Calculated properties

Within HSE06 ΔSCF on r²SCAN+rVV10 geometries, a surface In atom (bonded to 5 O, and to N of the adsorbate; 1.2 Å below the adsorbate-free surface's top heavy atom) beside intact adsorbed pyridine on (111)-oriented bixbyite In2O3 with a bare surface (surface coverage 0.56 nm⁻²) is found to have an In 3d5/2 BE shift from the substrate signal of 0.23 eV. A surface In atom (bonded to 3 P, and to N of the adsorbate; 0.3 Å below the adsorbate-free surface's top heavy atom) beside intact adsorbed SiMe3(NMe2) on bare InP (110) substrate (surface coverage 0.68 nm⁻²) was studied in HSE06 ΔSCF on r²SCAN+rVV10 geometries (remark: its lab check passed, but had no case like this), where its In 3d5/2 BE shift from the substrate signal equals 0.07 eV.